DFT results

Calculations on N_O in BNbO4 in F-43m (1/16 substitution) with DFT-r2SCAN yield a total spin moment per cell of 1 μ_B and a maximum spin magnetic moment on a single atom of 0.506 μ_B.
With AM05, we obtain for V_Ge^0 (next to 1 Ni, 3 Pt and 6 Ti) in Ti4Pt3NiGe4 in Amm2 (24-atom supercell) a total spin moment per cell of 0.008 μ_B and a maximum spin magnetic moment on a single atom of 0.002 μ_B.
With DFT (LDA), we obtain for a neutral Al-on-As antisite (next to 3 Al and 1 Ga) in Ga3Al2P2As3 in Cm (30-atom cell) (remark: doubtful: the moment doesn't fit the electron count, so bands are partly filled on this k-mesh) a total spin moment per cell of 0.629 μ_B and a maximum spin magnetic moment on a single atom of 0.058 μ_B.
Calculations on Mn_Cu in Mg4AuCu in I422 (1/4 substitution) with DFT-r2SCAN (remark: doubtful) yield a total spin moment per cell of 3.658 μ_B.
Calculations on Bi_Ge in γ-Mg2GeO4 (1/8 substitution) with r2SCAN+D3(BJ)-ATM yield a total spin moment per cell of 1 μ_B and a maximum spin magnetic moment on a single atom of 0.180 μ_B.
Calculations on As_Ge (site 1 of 3) in ordered Si0.5Ge0.5 in P-6m2 (1/24 substitution) with B3PW91 (remark: doubtful) yield a total spin moment per cell of 0.500 μ_B and a maximum spin magnetic moment on a single atom of 0.010 μ_B.
With PBEsol+U, we obtain for Zn_V in wolframite-type InVO4 in P2/c (1/4 substitution) a total spin moment per cell of 0.999 μ_B and a maximum spin magnetic moment on a single atom of 0.638 μ_B.
With DFT (LDA), we obtain for Sb_S in B1 PbS (6.25% Sb-doped) (remark: doubtful) a total spin moment per cell of 0.000 μ_B and a maximum spin magnetic moment on a single atom of 0.000 μ_B.